DFT results

| Compound | Space group | Case | Method | Remark | Result |
|---|---|---|---|---|---|
| Cs$_2$MnCl$_5$Br | I4mm | 120° spiral magnetic order | BLYP | - | maximum site-projected spin moment 2.924 Bohr magnetons; energy difference ΔE with respect to the FM-initialised solution -1.171 meV per Mn atom |
| NiMoF$_6$ | R$\bar{3}$ | - | vdW-DF2 | - | maximum site-projected spin moment 1.577 Bohr magnetons |
| Cd$_2$NiO$_3$ | P$\bar{3}$m1 | UUDD spin arrangement | HSE06 | - | maximum site-projected spin moment 1.711 Bohr magnetons |
| Cs$_2$MnF$_5$ | P4/mmm | - | PBEsol+SOC | not the ground state | maximum site-projected spin moment 3.639 Bohr magnetons; highest atom-resolved orbital moment m$_L$ in absolute value 0.032 Bohr magnetons |
| Hf4ZrCo5 | P4/mmm | - | MS-B86bl | - | maximum site-projected spin moment 1.345 Bohr magnetons |
| BaMnS$_2$O$_8$ | R$\bar{3}$ | - | WC | - | maximum site-projected spin moment 4.597 Bohr magnetons |
| Cs2RuF6 | P-3m1 | - | optB88-vdW+SOC | - | maximum site-projected spin moment 1.509 Bohr magnetons; highest atom-resolved orbital moment m$_L$ in absolute value 0.270 Bohr magnetons |
| CoAl2SO8 | Cmmm | -0.8% biaxial strain in the (001) plane | r²SCAN-L | - | maximum site-projected spin moment 0.669 Bohr magnetons |
| Cu2CoTiSe4 | I-42m | - | r2SCAN | - | maximum site-projected spin moment 2.352 Bohr magnetons |
| Li$_3$PuO$_4$ | I4/mmm | - | TM | - | maximum site-projected spin moment 3.282 Bohr magnetons |
| C$_4$H$_{12}$Cl$_2$CoN$_{20}$ | P4nc | at p = 4 GPa | vdW-DF | - | maximum site-projected spin moment 0.873 Bohr magnetons |
| CsScMnI$_6$ | P312 | +1.5% (0001) biaxial strain | HSE06 | - | maximum site-projected spin moment 4.521 Bohr magnetons |
| KGdTe2 | R-3m | +1% uniaxial strain along [1-100] | r2SCAN | - | maximum site-projected spin moment 6.783 Bohr magnetons |
| Co1 Cs5 O2 Se1 | P4/mmm | - | HSE06 | - | maximum site-projected spin moment 1.915 Bohr magnetons |
| ScCr$_2$AlO$_6$ | R3 | +1.6% uniaxial deformation along [0001] | HSE06 | - | maximum site-projected spin moment 2.619 Bohr magnetons |
| ZrVO$_4$ | P2/c | FM | r2SCAN | - | maximum site-projected spin moment 0.980 Bohr magnetons |